Computed values

Q: What does r²SCAN+rVV10 give for Sr6IrCu (C2/m)?
A: The interband ε2 (3 eV) is 4.4 and the interband ε2 (5 eV) is 1.9.

Task: estimate the DFT-r2SCAN result for Sc6Si5 (Ibam, No. 72).
Answer: energy of formation -0.75 eV/atom

Task: estimate the r²SCAN+U+rVV10 result for Mn3F8 (Cc).
Answer: elastic constant (C46) -1.3 GPa

Q: What does DFT-r2SCAN give for AgGa2SrZn (I-4m2, No. 119)?
A: The quadrupole coupling size (Ga) is 7.05 MHz and the highest NQR line (Ga) is 3.79 MHz.

Q: What does DFT-r2SCAN give for half-Heusler MgNiSb?
A: The states at the Fermi level is 0.48 per eV per atom.

Q: What does r²SCAN+rVV10 give for CsFeLuS3 (Cmcm, No. 63)?
A: The mean Bader charge (Cs) is 0.82 e, the mean Bader charge (Lu) is 1.95 e, the mean Bader charge (Fe) is 0.97 e and the mean Bader charge (S) is -1.25 e.

Q: What does DFT-r2SCAN give for Mn2Pd9Zn (P4/mmm, No. 123)?
A: The field gradient Vzz (Mn) is -0.10 ×10²¹ V/m², the field gradient's asymmetry (Mn) is 0.00, the quadrupole coupling size (Mn) is 0.795 MHz, the highest NQR line (Mn) is 0.238 MHz, the field gradient Vzz (Zn) is 0.06 ×10²¹ V/m² and the field gradient's asymmetry (Zn) is 0.00.

Task: estimate the DFT-r2SCAN result for Ca2Au9Ga3 (C222).
Answer: mean Bader basin volume (Ca) 13.1 Å³, mean Bader basin volume (Au) 21.9 Å³ and mean Bader basin volume (Ga) 13.6 Å³

Task: estimate the r²SCAN+rVV10 result for CdCl8Cs6 (Fm-3m, No. 225).
Answer: energy of formation -2.12 eV/atom

Q: What does r²SCAN+rVV10 give for HPRa (R3m, No. 160)?
A: The nearest neighbours (P–H) is 1.44 Å and the nearest neighbours (Ra–H) is 2.94 Å.

Q: What does DFT-r2SCAN give for HfZn2 (P-62m, No. 189)?
A: The unscreened plasma energy of free electrons is 1.84 eV, the least unscreened plasma energy over polarisations is 1.43 eV, the lowest plasmon is 14.84 eV, the sunlight absorbed by an opaque piece is 42 %, the daylight through a 10 nm film is 19 % and the width of hyperbolic range is 0.00 eV.

Q: What does DFT-r2SCAN give for BaY2Ga6 (P6/mmm)?
A: The permittivity at 633 nm (ε1) is -0.78 and the permittivity at 633 nm (ε2) is 14.